## erbium iron silicide (ErFe2Si2) in I4/mmm
DFT-PBEsol results
net magnetization: 0.68 μB per atom

## TaCoNi$_{2}$ in I$\bar{4}$m2, (100)-oriented surface, 3.6 Å thin film
DFT-r2SCAN results
D(E) averaged from about 0.2 eV below to about 0.2 eV above E$_{F}$: 1.254 states/eV per atom

## Hf$_{3}$Rh$_{2}$In$_{3}$ in P31m, neutral antisite hafnium on the rhodium sublattice, periodic cell with 48 atoms
DFT-PBEsol results
D(E) averaged from about 0.4 eV below to about 0.4 eV above E$_{F}$: 0.538 states/eV per atom

## GaS in C2/m, neutral sulfur monovacancy (site 3 of 3), in the sulfur-rich limit, using a cell of 36 atoms
r2SCAN+D3(BJ) results
defect formation energy: 3.16 eV